{"formula": "Cu(001) on Pb-ended PbTiO3(100) (tetragonal perovskite structure)", "xc": "r²SCAN+rVV10", "interface distance d_int [angstrom]": 2.34}
{"formula": "KMgF3(110) with a Cu(001) overlayer", "xc": "r²SCAN+rVV10", "interface distance d_int [angstrom]": 2.01}
{"formula": "SnO2(100) with a Pb(111) overlayer", "xc": "r²SCAN+rVV10", "interface distance d_int [angstrom]": 2.30}
{"formula": "AlPO4(10−12) with a Pt3Sn(111) overlayer", "xc": "r²SCAN+rVV10", "interface distance d_int [angstrom]": 2.26}
{"formula": "Cr(110) on Sr2TiO4(001) (K2NiF4 structure)", "xc": "r²SCAN+rVV10", "interface distance d_int [angstrom]": 2.35}
{"formula": "Pd(001) on In2O3(110) (bixbyite structure)", "xc": "r²SCAN+rVV10", "interface distance d_int [angstrom]": 2.03}
{"formula": "rutile-type TiO2(100) with an Ir(001) overlayer", "xc": "r²SCAN+rVV10", "interface distance d_int [angstrom]": 1.57}
{"formula": "Cu(001) on LiF(001) (rock salt structure)", "xc": "r²SCAN+rVV10", "interface distance d_int [angstrom]": 2.71}
{"formula": "TiO2-terminated SrTiO3(001) with a Sn(100) overlayer", "xc": "r²SCAN+rVV10", "interface distance d_int [angstrom]": 2.38}
{"formula": "WO3(010) with a Rh(001) overlayer", "xc": "r²SCAN+rVV10", "interface distance d_int [angstrom]": 1.55}
{"formula": "MgO(001) with a Ni(111) overlayer", "xc": "r²SCAN+rVV10", "interface distance d_int [angstrom]": 2.41}
{"formula": "CaO(001) with a Rh(001) overlayer", "xc": "r²SCAN+rVV10", "interface distance d_int [angstrom]": 2.46}